Within r2SCAN+D3(BJ)-ATM, In2GaAl2Sb5 (space group R3m, no. 160) is found to have a cell volume per atom of 31 A^3/atom.